Computed values

Crystal  Space group  Case  Theory  Remark  Island aspect ratio (maximum width/minimum width)  Fraction of the island perimeter made up of A steps [%]  Fraction of the island perimeter occupied by B steps [%]  Proportion of the island's total edge length formed by [11-2]-oriented open steps [%]
nickel  Fm-3m, cubic  large monolayer-high island on the (111) surface, unreconstructed surface, 2D Wulff shape, T = 0 K, steps included: close-packed A-type (square microfacet), close-packed B-type (triangular microfacet), open along [11-2]  GGA-PBEsol  the same calculation in r2SCAN+rVV10 missed its lab check  1.15  44  54  2